BaYIn [P4/nmm] by r2SCAN → ΔE_f -0.47 eV atom⁻¹
Mg2Co3Ga [R-3m] by r2SCAN → ΔE_f -0.14 eV atom⁻¹
ZrIn3Y3Te8 [R-3m, no. 166] by r2SCAN+rVV10 → ΔE_f -1.11 eV atom⁻¹
SnAg2BaTe3Se [P1, no. 1] by r2SCAN+rVV10 → ΔE_f -0.68 eV atom⁻¹
CdHg2Rb2Se4 [C2/m, no. 12] by r2SCAN+rVV10 → ΔE_f -0.77 eV atom⁻¹
C16H12BrFO2S [P-1] by r2SCAN+rVV10 → ΔE_f -0.14 eV atom⁻¹
C7H9LiO9S [P-1, no. 2] by r2SCAN+rVV10 → ΔE_f -0.88 eV atom⁻¹
Y3Mg3Cu2Ag [P-62m] by r2SCAN → ΔE_f -0.22 eV atom⁻¹
Ba2TlIn [Amm2] by r2SCAN → ΔE_f -0.55 eV atom⁻¹
PdY6Te5 [C2/m, no. 12] by r2SCAN+rVV10 → ΔE_f -1.47 eV atom⁻¹
Ta2Cu3Cs3S8 [C2, no. 5] by r2SCAN+rVV10 → ΔE_f -1.17 eV atom⁻¹
Ni3PdSe6 [R3] by r2SCAN → ΔE_f -0.30 eV atom⁻¹
ZrYLi2F8 [I-4, no. 82] by r2SCAN → ΔE_f -3.79 eV atom⁻¹
VCoPdPt [I-4m2] by r2SCAN → ΔE_f -0.29 eV atom⁻¹
Pm2PrRb3S6 [C2/m, no. 12] by r2SCAN+rVV10 → ΔE_f -2.13 eV atom⁻¹
AgPtYLa [F-43m, no. 216] by r2SCAN → ΔE_f -0.72 eV atom⁻¹
InNi6V [P4/mmm, no. 123] by r2SCAN → ΔE_f -0.16 eV atom⁻¹
Y6CS5 [C2/m, no. 12] by r2SCAN → ΔE_f -2.06 eV atom⁻¹
Mn2AgBr6 [P-31m, no. 162] by r2SCAN+U+rVV10 → ΔE_f -0.91 eV atom⁻¹
Ce2CsS4 [Pnma, no. 62] by r2SCAN+rVV10 → ΔE_f -2.10 eV atom⁻¹
VSe2 [Cmce, no. 64] by r2SCAN+rVV10 → ΔE_f -0.85 eV atom⁻¹
In5Te6 [C2/m, no. 12] by r2SCAN+rVV10 → ΔE_f -0.41 eV atom⁻¹
VMnMgS4 [Imm2, no. 44] by r2SCAN → ΔE_f -1.20 eV atom⁻¹
InCo2Ti2 [Immm, no. 71] by r2SCAN → ΔE_f -0.15 eV atom⁻¹
GdOsIrSi2 [I-4m2] by r2SCAN → ΔE_f -0.98 eV atom⁻¹
NpTl3Sb3Se8 [R-3m, no. 166] by r2SCAN+rVV10 → ΔE_f -0.61 eV atom⁻¹
CrMn2Na2S6 [C2/m, no. 12] by r2SCAN → ΔE_f -1.08 eV atom⁻¹
ZnCaSrP2 [Cmc2_1, no. 36] by r2SCAN → ΔE_f -1.11 eV atom⁻¹
PtIrCr2 [Pmm2, no. 25] by r2SCAN → ΔE_f -0.30 eV atom⁻¹
TaPaLi2O6 [P2_1/c, no. 14] by r2SCAN → ΔE_f -3.12 eV atom⁻¹
RuNb5Ti2 [Pbam, no. 55] by r2SCAN → ΔE_f -0.14 eV atom⁻¹
Nd7AsBr12 [R-3, no. 148] by r2SCAN+rVV10 → ΔE_f -1.96 eV atom⁻¹